With PBEsol+D3, we obtain for the (11-20) surface of CsO3Br in R3m (16.1 Å film) an ionization energy of 6.17 eV.
With DFT-LDA, we obtain for a (100) film of TaMg2N3 (film thickness ca. 10 Å, Miller–Bravais indices {11-20} in the underlying hexagonal lattice) an ionization energy of 5.05 eV.
With GGA-PBEsol, we obtain for the (100) matlockite-type YOCl surface (9.7 Å slab) an ionization energy of 5.92 eV.
With r²SCAN, we obtain for the (100) Ag2Ca3F8 surface in #10 (13.3 Å slab) an ionization energy of 5.72 eV.
With r²SCAN, we obtain for the (110) surface of SnS in P4/nmm (8.8 Å film) an ionization energy of 4.81 eV. Experiment gives SnS (Pnma) an ionisation energy of 4.71 eV (single crystal, 300 K, XPS).
With r²SCAN, we obtain for the (010) surface of BaScAuSe3 in P21/m (4.1 Å film) an ionization energy of 5.59 eV.
Calculations on the (10-10) GaSiO3 surface in #162 (8.1 Å slab) with r²SCAN yield an ionization energy of 7.74 eV.
With HSE12, we obtain for a sheet of GeGaSbSe in #156 (thickness 1 layer) an ionization energy of 5.29 eV.
With HSE, we obtain for the (11-20) MgCa2S3 surface in #164 (9.7 Å slab) an ionization energy of 5.06 eV.
Calculations on the (010) surface of In2S3 in Fddd (8.0 Å film) with r²SCAN yield an ionization energy of 6.15 eV.
Calculations on the (11-20) LuRbO2 surface in #194 (5.1 Å slab) with vdW-DF-C09 yield an ionization energy of 2.50 eV.
With GGA-PBEsol, we obtain for the (10-10) NiRbBr3 surface in #194 (6.3 Å slab) (remark: not the ground state) an ionization energy of 4.68 eV.